According to r2SCAN+rVV10, triclinic C₁₈H₁₇ClN₂O₂ [P1̄] has a dNN(C–H) of 1.08 Å, a dNN(C–O) of 1.21 Å, a dNN(C–N) of 1.29 Å, a shortest C–C bond length of 1.34 Å and a dNN(C–Cl) of 1.74 Å.

According to r2SCAN, tetragonal AgGa₃La₂Pd₄ [P4̄m2] has a dNN(Pd–Ga) of 2.49 Å, a dNN(Pd–Ag) of 2.68 Å and a dNN(La–Pd) of 3.23 Å.

According to r2SCAN, BaTe3O8 [C2/c] has a dNN(Te–O) of 1.85 Å and a dNN(Ba–O) of 2.62 Å.

At the r2SCAN level, monoclinic LiOSSc [P2₁/c] shows a dNN(Li–O) of 1.95 Å, a dNN(Sc–O) of 2.06 Å and a dNN(Li–S) of 2.44 Å.